Simulation summary

With HISS, we obtain for an oxygen vacancy close to the interface between amorphous Al<sub>2</sub>O<sub>3</sub> and (-201) β-Ga<sub>2</sub>O<sub>3</sub> (within a-Al<sub>2</sub>O<sub>3</sub>, 1.9 Å beyond interface 2, first shell of 3 Al) (remark: one site in one model; one charge is only metastable; a lower structure may be missing; the same calculation in HSE06 missed its lab check) an E(+2/+1) − E<sub>V</sub>(β-Ga<sub>2</sub>O<sub>3</sub>) of 6.02 eV and an E(+2/0) − E<sub>V</sub>(β-Ga<sub>2</sub>O<sub>3</sub>) of 5.43 eV.